Calculated properties

formula, case, method, remark, ΔBE(Ti 2p3/2) vs. the substrate peak [eV]
clean C54 TiSi2(001) surface, "surface Ti atom (bonded to 8 Si, and to N of the adsorbate; 0.1 Å above the adsorbate-free surface's top heavy atom) beside intact adsorbed NMe3, surface coverage 0.64 nm⁻²", RPBE ΔSCF on r2SCAN+rVV10 geometries, "its lab check passed, but had no case like this; the thin slab distorts; the surface is metastable, as it has a lower form", 0.68
bare TiN(100), "surface Ti atom (bonded to 5 N, and to S of the adsorbate; 0.1 Å below the adsorbate-free surface's top heavy atom) beside intact adsorbed H2S, coverage 0.86 per nm²", RPBE ΔSCF on r2SCAN+rVV10 geometries, "its lab check passed, but had no case like this", 0.04